low-density non-crystalline InGaZnO₄ (mass density 5.53 g/cm³), O atom (bonded to 1 Ga and 3 Zn at 1.96 to 2.11 Å), defect-free, melt-quenched sample 3; r²SCAN (remark: such values missed their lab check; a learned potential made the glass); oxygen-17 quadrupolar coupling C_Q: 1.78 MHz; electric field gradient asymmetry parameter: 0.68
amorphous In-Ga-Zn oxide (In:Ga:Zn = 3:1:2), O atom (of a hydroxyl; neighbours Zn at 2.02 Å (which has 4 O), In at 2.24 Å (5 O); H at 0.985 Å; 0.98 Å from the defect) at interstitial H (charge -1; as a hydroxyl; nearest metals Zn at 2.4 Å, Zn at 2.4 Å, Zn at 2.6 Å, In at 2.6 Å and In at 2.7 Å); r²SCAN (remark: such values missed their lab check; a learned potential made the glass; it may ionize in a larger cell; metals trap two of the electrons, and in HSE06 such forms are almost never as stable as charge +1; the sign means little, as η is near 1); oxygen-17 quadrupolar coupling C_Q: -5.06 MHz; electric field gradient asymmetry parameter: 0.88
non-crystalline In–Ga–Zn oxide with [In]:[Ga]:[Zn] = 1:1:4, O atom (bonded to 2 Ga and 1 Zn; 2.91 Å from the defect) at an O vacancy holding one H (charge +1; as H on metal; the missing O was bonded to 2 Ga and 1 Zn; nearest metals Zn at 1.9 Å, Ga at 1.9 Å, Ga at 1.9 Å, Ga at 3.2 Å and Ga at 3.4 Å); LAK on r2SCAN geometries (remark: such values missed their lab check; a learned potential made the glass); oxygen-17 quadrupolar coupling C_Q: 4.48 MHz